Computed values

PF2O(ads) → PFO(ads) + F(ads) on the Mo(110) surface by r2SCAN+rVV10//rev-vdW-DF2 (remark: not checked against measurements) -> reaction energy at infinite separation of the adsorbed species -0.71 eV
α-cristobalite SiO2(101) at a hydroxyl coverage of 4.9 nm⁻² (one OH per silanol Si), reaction O-SiH2(NEt2)* + OH → O-SiH(NEt2)* + H2O (hydrogen abstraction by a radical; following O-H* + SiH2(NEt2)2 → O-SiH2(NEt2)* + HNEt2; the grafted Si is bonded to one O of the surface), simulation cell of area 1.63 nm² by HSE06-D3(BJ)//r2SCAN+rVV10 (remark: not checked against measurements) -> reaction energy from separated reactants to separated products -1.23 eV, reaction energy ΔEr before product desorption, referenced to the separated reactants -1.81 eV, desorption energy of the gaseous byproduct 0.58 eV
clean TiN(100) surface, reaction Mo(MeCp)(CO)2(NO) → O* + C8H7MoNO2* (Mo(MeCp)(CO)2(NO) = dicarbonyl(methylcyclopentadienyl)(nitrosyl)molybdenum) at a full inhibitor layer of bis(dimethylamino)dimethylsilane (bound by SiMe2(NMe2)2 → SiC4H12N* + C2H6N*; 1.1 per nm²), less one molecule per cell,, supercell area of 1.78 nm² by r2SCAN+rVV10 (remark: not checked against measurements; its electronic state is in doubt) -> reaction energy with the products still adsorbed, referenced to the separated reactants -3.56 eV
the reaction Co(EtCp)* → Co* + (EtCp)* on Al/Co-terminated CoAl(110) by r2SCAN+rVV10//rev-vdW-DF2 (remark: this method puts whole depositions too far uphill; the energy of spin polarization is rev-vdW-DF2's; the program warned about an electronic state; the slab's lower magnetic state isn't used) -> reaction energy at infinite separation of the adsorbed species 0.94 eV
scission of surface-bound CH3OH into surface-bound CH3 and OH on Rh(111) predosed with Cl to 6.0 atoms/nm², A = 1.01 nm² by RPBE//rev-vdW-DF2 (remark: not checked against measurements) -> reaction energy at infinite separation of the adsorbed species 0.46 eV
reaction AlCpCl* → Al(Cp)* + Cl* on Al/Ni-terminated NiAl(110) by RPBE//rev-vdW-DF2 (remark: this method puts whole depositions too far uphill) -> reaction energy at infinite separation of the adsorbed species -0.01 eV
the reaction CH3C* → CH2C* + H* on Ru(10-15) by r2SCAN+rVV10//rev-vdW-DF2 (remark: not checked against measurements) -> reaction energy at infinite separation of the adsorbed species -0.53 eV
cleavage of adsorbed cyclo[CH(SiH2)CHCHCHCH] into adsorbed cyclopentadienyl and adsorbed SiH2 on the Si-terminated Mo3Si(110) surface by optB88-vdW//rev-vdW-DF2 (remark: not checked against measurements) -> reaction energy at infinite separation of the adsorbed species -0.05 eV
SiBr2I(a) → SiBrI(a) + Br(a) on the Si-terminated (111) face of TiSi2, Strukturbericht C54 by RPBE//rev-vdW-DF2 (remark: not checked against measurements) -> reaction energy at infinite separation of the adsorbed species -0.07 eV
the reaction cyclo[CH(O)CHCHCHCH]* → CHCHCHCHCHO* on Cu(111) by RPBE//rev-vdW-DF2 (remark: not checked against measurements) -> reaction energy at infinite separation of the adsorbed species 0.09 eV
aminated monoclinic HfO2 (001), bearing 3.8 bridging NH2 per nm² and 3.8 bridging OH per nm², etch step *Hf + *OH + HI(g) → *Hf-I + H2O(g) (HI turning OH into H2O), cell area 1.06 nm² by r2SCAN+rVV10 (remark: not checked against measurements; other bonds change too; the surface is metastable, as it has a lower form) -> reaction energy from the separated reactants to the separated products 0.88 eV, ΔE from separated reactants to adsorbed products, prior to desorption -1.53 eV, desorption energy of the product molecule 2.40 eV
the reaction CH2CH(O)CHCH* + O* → CH2CH(O)CHC* + OH* on Ir(111) by rev-vdW-DF2 (remark: not checked against measurements) -> reaction energy at infinite separation of the adsorbed species -0.13 eV
NH2/H-terminated Si(100)-(2×1) (one of each per dimer, all NH2 on the same side of the dimer row), reaction NH2* + BuSH → SBu* + NH3 (BuSH = butanethiol), supercell area of 1.18 nm² by optB88-vdW//r2SCAN+rVV10 (remark: not checked against measurements) -> reaction energy with the products still adsorbed, referenced to the separated reactants -0.88 eV, reaction energy from the separated reactants to the separated products -0.55 eV, desorption energy E_des of the gas-phase product 0.33 eV
a-SiBCN containing 8 at.% H (Si28B24N54C8H10 cell), reaction Si-C + NH3 → Si-NH2 + H-C of one molecule with one Si-C bond, site-averaged over 3 representative bonds by PBE0-D3(BJ) on r2SCAN+rVV10 geometries (remark: the same calculation in r2SCAN+rVV10 missed its lab check on reaction energies; the glass is a bond-switching model; this glass's gap and easiest reactions may be those of defects; many such bonds gave no path; at some sites the attacked bond doesn't fully break) -> reaction energy relative to the gas-phase molecule and the pristine glass (negative = exothermic) 2.99 eV
CH3NH(ads) → CH3N(ads) + H(ads) on HfN(100) with mixed Hf/N termination by rev-vdW-DF2 (remark: not checked against measurements; the program warned about an electronic state) -> reaction energy at infinite separation of the adsorbed species 0.47 eV
amorphous Si3N4 with 4.3 NH2 and 4.3 NH per nm², reaction N-H* + HfCp(NMe2)3 → N-Hf(C5H5)(NMe2)2* + HNMe2 (HfCp(NMe2)3 = (cyclopentadienyl)tris(dimethylamido)hafnium) at a full inhibitor layer of acetic acid (bound by AcOH + NH2* → C2H3O2* + NH3; 4.3 per nm²), 1.16 nm² cell by r2SCAN+rVV10 (remark: not checked against measurements; its edge-sharing tetrahedra may be unusually reactive; one patch of a glass that a learned potential made; the slab has a lower form) -> reaction energy from the separated reactants to the separated products 0.28 eV
WBr5* + H* → WBr4* + HBr* step on the (110) surface of W by RPBE//rev-vdW-DF2 (remark: this method puts whole depositions too far uphill) -> reaction energy at infinite separation of the adsorbed species 1.33 eV
the reaction SiBr3Cl* → SiBr3* + Cl* on Si-terminated TiSi(210) (axes b < c < a) by RPBE//rev-vdW-DF2 (remark: not checked against measurements) -> reaction energy at infinite separation of the adsorbed species -1.46 eV
non-crystalline TiO2 with 4.1 surface OH groups per square nanometer, reaction MoCl5 → MoCl4* + Cl* at a full inhibitor layer of (dimethylamino)trimethylsilane (bound by SiMe3(NMe2) + H* → SiC3H9* + C2H7N; 3.4 per nm²), less one molecule per cell,, supercell area of 1.46 nm² by HSE06-D3(BJ)//r2SCAN+rVV10 (remark: not checked against measurements; a product has no bond to the surface, and might desorb; one patch of a glass that a learned potential made) -> reaction energy with the products still adsorbed, referenced to the separated reactants -1.50 eV
amorphous Al2O3 with 7.2 OH per nm², reaction O-H* + Ti(NMe2)4 → O-Ti(NMe2)3* + HNMe2 (Ti(NMe2)4 = tetrakis(dimethylamido)titanium), 1.11 nm² cell by ωB97M-V//r2SCAN+rVV10 (remark: not checked against measurements; one patch of a glass that a learned potential made; the slab has a lower form) -> annealed-surface reaction energy, separated reactants to separated products -2.32 eV
organosilicate glass (SiCOH) with CH3/Si = 1 (Si22C22O33H66 model), reaction Si-CH3 + HCl → Si-Cl + CH4 of one molecule with one Si-CH3 bond, attack at the Si of one SiO3C1 unit, 1.84 Å bond picked for low saddle-point energy, leaving C attached to 3 H and 1 Si at 111°, 111° and 112° to this bond by r2SCAN on r2SCAN+rVV10 geometries (remark: the same calculation in r2SCAN+rVV10 missed its lab check on reaction energies; the glass is a bond-switching model) -> E_products − E_reactants (free molecule and empty glass as reactants, byproduct removed to the gas phase) -1.05 eV
the reaction Ni(CH2CHCH2)(Cp)* + O* → Ni(cyclo[CCHCHCHCH])(CH2CHCH2)* + OH* on Ni(111) by r2SCAN+rVV10//rev-vdW-DF2 (remark: this method puts whole depositions too far uphill) -> reaction energy at infinite separation of the adsorbed species -1.81 eV
reaction Co(Cp)* + H* → Co* + CpH* on Co/Si-terminated CoSi(100) by r2SCAN+rVV10//rev-vdW-DF2 (remark: this method puts whole depositions too far uphill; the energy of spin polarization is rev-vdW-DF2's; the slab's lower magnetic state isn't used) -> reaction energy at infinite separation of the adsorbed species 1.79 eV
the reaction C6H6* → cyclo[CCHCHCHCHCH]* + H* on Co(0001) by RPBE//rev-vdW-DF2 (remark: not checked against measurements) -> reaction energy at infinite separation of the adsorbed species 0.62 eV
reaction of surface-bound Mo(NH)Cl2 with one hydrogen adatom that leaves Mo(NH)Cl and HCl adsorbed on the Mo/N-terminated (001) face of beta-phase Mo2N by r2SCAN+rVV10//rev-vdW-DF2 (remark: this method puts whole depositions too far uphill) -> reaction energy at infinite separation of the adsorbed species 1.76 eV
I atom transfer from adsorbed Al(CH3)2ClI to the Al-terminated Al3Ta(110) surface, leaving Al(CH3)2Cl* by RPBE//rev-vdW-DF2 (remark: this method puts whole depositions too far uphill) -> reaction energy at infinite separation of the adsorbed species -0.16 eV
amorphous CaMgSi2O6, reaction Mg-O + H2O → Mg-OH + H-O of one molecule with one Mg-O bond, at one 2.1 Å bond picked for a low transition state, with the attacked Mg bonded to 4 O, and the leaving O to 1 Si, 1 Mg and 2 Ca at angles of 92°, 97° and 110° to the bond by r2SCAN on r2SCAN+rVV10 geometries (remark: the same calculation in r2SCAN+rVV10 missed its lab check on reaction energies; a learned potential made the glass; other bonds change too; the search is unsure in glasses with a metal; the molecule falls apart with next to no barrier; includes a lasting rearrangement of the glass) -> reaction energy relative to the gas-phase molecule and the pristine glass (negative = exothermic) -0.36 eV
α-AlF3(01-12) with a single AlF3 ad-unit, ligand transfer F* + SiBr4 → Br* + SiFBr3, which hands Br to the added Al atom (originally bonded to 5 F), cell area 1.92 nm² by ωB97M-V//r2SCAN+rVV10 (remark: not checked against measurements; the product has a lower form) -> reaction energy from the separated reactants to the separated products 0.17 eV, desorption energy of the product molecule 0.67 eV
Al(C2H5)2Cl* → Al(C2H5)Cl* + C2H5* on Al-terminated θ-CuAl2(001) by r2SCAN+rVV10//rev-vdW-DF2 (remark: this method puts whole depositions too far uphill) -> reaction energy at infinite separation of the adsorbed species -0.03 eV
CHNH2(ads) → NH2(ads) + CH(ads) on HfSi(210) (Si termination, cell axes b < c < a) by RPBE//rev-vdW-DF2 (remark: not checked against measurements) -> reaction energy at infinite separation of the adsorbed species -0.24 eV
the reaction AlH(CH3)2* + RuCl4* → AlH(CH3)2Cl* + RuCl3* on Al-terminated RuAl(100) by rev-vdW-DF2 (remark: this method puts whole depositions too far uphill; a bond is so stretched that an adsorbate may be little more than its pieces) -> reaction energy at infinite separation of the adsorbed species -0.24 eV